Simulation summary

Calculations on a neutral Au interstitial in RbAuI4O12 (space group P1) (36-atom cell) with WC yield a net spin moment of the cell of 1.001 μB and a largest spin moment on one atom of 0.461 μB.
Calculations on a neutral vacancy on the Na sublattice in sodium iodate (space group Pnma) (40-atom host supercell) with LDA yield a net spin moment of the cell of 1 μB and a largest spin moment on one atom of 0.472 μB.
Calculations on a Si-on-Bi substitution in Li₂AgBiCl₆ (space group R3) (substituted fraction x = 1/4) with GGA-PBEsol yield a net spin moment of the cell of 1 μB and a largest spin moment on one atom of 0.318 μB.
With r²SCAN, we obtain for a neutral vacancy on the W sublattice (site 2 of 4) in W₄MoS₇Se₃ (space group Cm) (30-atom host supercell) (remark: doubtful) a net spin moment of the cell of 0.000 μB.